BaCaP4O12 (space group P21/c), at 300 K; DFT-r2SCAN; κ-weighted median phonon group velocity for transport along the most conductive direction 1.4 km/s; median relaxation time of heat-carrying phonons along the highest-κ direction 4.4 ps
CaFeB (space group P4/nmm, #129); r2SCAN + SOC; Fe orbital magnetic moment (spin quantization axis along c) 0.020 Bohr magnetons; orbital magnetic moment of iron with spins along the a axis 0.040 Bohr magnetons
Ba<sub>2</sub>TiSnO<sub>6</sub> (space group Fm-3m, #225), electron carriers; HSE06 + SOC; Seebeck coefficient at 900 K and a carrier concentration of 1e+21 cm⁻³ -227 uV/K
Mg2Pd5Au (space group Pbam), 197Au Mössbauer spectrum; DFT-r2SCAN; quadrupole splitting ΔE<sub>Q</sub> of Au -1.46 mm/s; principal component of the electric field gradient at the gold site -13.7 ×10²¹ V/m²; gold electric field gradient (EFG) asymmetry parameter 0.18
TlTcH2Cl8 (space group C2/m); r2SCAN+rVV10 shifted to the HSE06 gap; real part of the complex refractive index at 589 nm 2.27
Ru–CdZnTe<sub>2</sub>(001) interface; r2SCAN with HSE06 band edges (remark: this method failed a lab check: a barrier's change between two contacts on one III–V crystal; this method failed a lab check: a barrier's change between two nitrides or other such compounds on Si or Ge); n-type barrier height 0.96 eV; p-type barrier height 0.51 eV
Fe6BC (space group Pmc21); r2SCAN + SOC; C orbital magnetic moment (spin quantization axis along c) -0.002 Bohr magnetons; orbital moment μ<sub>L</sub> of C for b-axis magnetisation -0.003 Bohr magnetons
anatase TiO2 (space group I41/amd), interstitial Al, in the growth that favours it most; r2SCAN with HSE06 band edges (remark: further charges may be stable); formation energy at the VBM for charge state 0 0.73 eV
Ni<sub>9</sub>AlSn<sub>2</sub> (space group P4/mmm, #123); r2SCAN + SOC; MAE per unit volume 0.086 MJ/m³; magneto-crystalline anisotropy energy E<sub>MCA</sub> 0.015 meV per magnetic atom
HgIn<sub>2</sub>SnI<sub>4</sub> (space group C2/m, #12); r2SCAN+rVV10; principal component of the electric field gradient at the mercury site 6.54 ×10²¹ V/m²; mercury electric field gradient (EFG) asymmetry parameter 0.81; absolute value of the nuclear quadrupole coupling constant of mercury 61.2 MHz; highest nuclear quadrupole resonance frequency of mercury 33.8 MHz
Sc<sub>12</sub>ZnAl<sub>3</sub> (space group P4/mmm, #123); DFT-r2SCAN; Curie temp. 194 K; asymptotic Curie temperature 276 K
MoCrP (space group Pnma); r2SCAN + SOC; MAE per unit volume 1.74 MJ/m³; magneto-crystalline anisotropy energy E<sub>MCA</sub> 0.42 meV per magnetic atom
Y<sub>2</sub>Pd<sub>5</sub>Au (space group Pbam, #55), Mössbauer hyperfine parameters of 197Au; DFT-r2SCAN; quadrupole splitting ΔE<sub>Q</sub> of Au -1.91 mm/s; principal component of the electric field gradient at the gold site -18.0 ×10²¹ V/m²; gold electric field gradient (EFG) asymmetry parameter 0.12
CaYNi (space group C2/m, #12); DFT-r2SCAN; principal component of the electric field gradient at the calcium site -2.64 ×10²¹ V/m²; calcium electric field gradient (EFG) asymmetry parameter 0.81; absolute value of the nuclear quadrupole coupling constant of calcium 2.60 MHz; highest nuclear quadrupole resonance frequency of calcium 0.519 MHz; principal component of the electric field gradient at the yttrium site 3.52 ×10²¹ V/m²; yttrium electric field gradient (EFG) asymmetry parameter 0.06
CoRuRh<sub>4</sub> (space group Pmmm, #47); r2SCAN + SOC; MAE per unit volume 0.34 MJ/m³; magneto-crystalline anisotropy energy E<sub>MCA</sub> 0.17 meV per magnetic atom
TiAuSi (space group Pnma, #62), Mössbauer hyperfine parameters of 197Au; DFT-r2SCAN; quadrupole splitting ΔE<sub>Q</sub> of Au -1.06 mm/s; principal component of the electric field gradient at the gold site -8.90 ×10²¹ V/m²; gold electric field gradient (EFG) asymmetry parameter 0.87